According to HSE06, the Ni_C defect in 4H-SiC [P63mc] (substitutional site 2a, coordination number 4 with Si ligands, mean bond length at the site 1.89 Å) (remark: this method missed its lab check on levels) has a ZPL (h⁺ capture at q = +1) of 1.66 eV, a Franck–Condon relaxation energy on hole trapping by the +1 charge state of 0.75 eV, an average phonon energy ⟨ħω⟩ for hole trapping at a defect of charge +1 of 52 meV, a classical nonradiative hole-trapping barrier (defect charge +1 before capture) of 0.27 eV, a peak emission energy Eem for hole capture at charge +1 (if radiative) of 0.91 eV and a full width at half maximum of the emission band at 300 K for hole capture at charge +1 of 0.53 eV.

According to r2SCAN with HSE06 band edges, interstitial Ti in wurtzite GaN [P63mc] (remark: a lower state may be missing; an unsure finite-size correction) has a ZPL (h⁺ capture at q = +2) of 1.89 eV, a Franck–Condon relaxation energy on hole trapping by the +2 charge state of 0.83 eV, an average phonon energy ⟨ħω⟩ for hole trapping at a defect of charge +2 of 61 meV, a classical nonradiative hole-trapping barrier (defect charge +2 before capture) of 0.34 eV and a full width at half maximum of the emission band at 300 K for hole capture at charge +2 of 0.58 eV.

According to r2SCAN with HSE06 band edges, the Sb_Zr defect in ordered Hf0.5Zr0.5O2 [P-1] (atomically ordered alloy) (remark: this method missed its lab check on levels) has a ZPL (h⁺ capture at q = -1) of 2.89 eV, a Franck–Condon relaxation energy on hole trapping by the -1 charge state of 0.95 eV, an average phonon energy ⟨ħω⟩ for hole trapping at a defect of charge -1 of 64 meV, a lower bound on the electron–phonon coupling strength (Huang–Rhys S) for hole capture at defect charge -1 of 14.9, a classical nonradiative hole-trapping barrier (defect charge -1 before capture) of 1.00 eV and a full width at half maximum of the emission band at 300 K for hole capture at charge -1 of 0.63 eV.

According to DD-RSH-CAM, the Ir_C defect in C [Fd-3m] has a ZPL (h⁺ capture at q = 0) of 3.38 eV, a Franck–Condon relaxation energy on hole trapping by the 0 charge state of 0.31 eV, an average phonon energy ⟨ħω⟩ for hole trapping at a defect of charge 0 of 97 meV, a classical nonradiative hole-trapping barrier (defect charge 0 before capture) of 7.55 eV, a peak emission energy Eem for hole capture at charge 0 (if radiative) of 3.07 eV and a full width at half maximum of the emission band at 300 K for hole capture at charge 0 of 0.42 eV.